B₂Te₅ (space group I4/m, #87), (100)-oriented surface, 3.8 Å film by GGA-PBEsol (remark: doubtful: the cell's symmetry or starting geometry may have kept it from a lower structure) => surface energy 0.37 J/m²
ordered Hg₀.₅Zn₀.₅Se₀.₅Te₀.₂₅S₀.₂₅ (space group R3m, #160), (112̄0)-oriented surface, 10.7 Å film by PBE+U (remark: doubtful: it includes the strain energy of another functional's geometry) => surface energy 0.06 J/m²
orthorhombic palladium monosilicide, (010)-oriented surface, 5.2 Å film by GGA-PBEsol (remark: doubtful: it includes the strain energy of another functional's geometry) => surface energy 1.57 J/m²
NbWMo (space group Fmm2, #42), (010)-oriented surface, 4.5 Å film by GGA-PBE (remark: doubtful: it includes the strain energy of another functional's geometry) => surface energy 2.76 J/m²
ordered PbS₀.₇₅Se₀.₂₅ (space group R3̄m, #166), (101̄0)-oriented surface, 4.9 Å film by PET-MAD-S 1.6 (machine-learned potential) => surface energy 0.28 J/m²
Fe₂As (diiron arsenide) (space group P4/nmm, #129), (001)-oriented surface, 17.3 Å film by r²SCAN (remark: doubtful: it includes the strain energy of another functional's geometry) => surface energy 0.53 J/m²
ordered Ta₀.₅Nb₀.₅Sb (space group Imm2, #44), (100)-oriented surface, 3.7 Å film by PET-OMAD-S (machine-learned potential) => surface energy 1.48 J/m²
ZrTiSi2 (space group Pmn21), (010) surface, 20.1 Å film by GGA-PBE (remark: doubtful: it includes the strain energy of another functional's geometry) => surface energy 2.45 J/m²